Computed values

Calculations on orthorhombic Al₅N₃O₃ [Pmm2, no. 25] with LDA yield a ΔEf of -2.4 eV/atom.
With BEEF-vdW, we obtain for orthorhombic Ag₃Si [Cmmm, no. 65] a ΔEf of 0.2 eV/atom.
With r2SCAN+D3(BJ), we obtain for TaO2H [R3m] a ΔEf of -1.8 eV/atom.
Calculations on monoclinic SnGe₃Se₈ [C2, no. 5] with r2SCAN yield a ΔEf of -0.3 eV/atom.
With r2SCAN, we obtain for tetragonal BaPtAuGe₂ [I-4m2, no. 119] a ΔEf of -0.6 eV/atom.
Calculations on rhombohedral Sr₂PdZn [R3m, no. 160] with r2SCAN+SOC yield a ΔEf of -0.5 eV/atom.
Calculations on trigonal Cs₂LiIrBr₆ [P-3m1, no. 164] with PET-OMat-S (machine-learned potential) yield a ΔEf of -1.3 eV/atom.
Calculations on WMoRuNi [Pmmm] with SCAN yield a ΔEf of 0.0 eV/atom.